ScNi8P2 (C2/m) was studied in phonons alone in r²SCAN, at 300 K, where its mean free path of electrons at 300 K in r2SCAN equals 6.8 nm.
Within phonons alone in r²SCAN, at 300 K, Zr₈O₃N₂ (C2/m) is found to have a mean free path of electrons at 300 K in r2SCAN of 3.8 nm.
Within phonons alone in r²SCAN, at 300 K, Ti₃WMo₂B₄ (Amm2) is found to have a mean free path of electrons at 300 K in r2SCAN of 16.9 nm.
Zr6ZnTe2 (P-62m) was studied in phonons alone in r²SCAN, at 300 K, where its mean free path of electrons at 300 K in r2SCAN equals 5.1 nm.